Within r²SCAN+D3(BJ), trigonal RbZnBiF6 [P312, #149] is found to have a mean electronic relative permittivity of 2.203, a long-wavelength refractive index (mean over directions) of 1.484 and a birefringence (extraordinary less ordinary index) of -0.103. YScIn2N4 [P4mm] was studied in DFT (PBEsol) (remark: doubtful), where its mean electronic relative permittivity equals 10.33 and its long-wavelength refractive index (mean over directions) equals 3.214. Within DFT (PBEsol), rhombohedral ScIn3Se6 [R3, #146] (same cell size and shape as ScIn3S6) (remark: doubtful) is found to have a mean electronic relative permittivity of 11.75 and a long-wavelength refractive index (mean over directions) of 3.428. Zn2Si2PAs3 [C2] (+1% biaxial strain in the (001) plane) was studied in DFT (PBEsol) (remark: doubtful), where its mean electronic relative permittivity equals 12.51 and its long-wavelength refractive index (mean over directions) equals 3.537.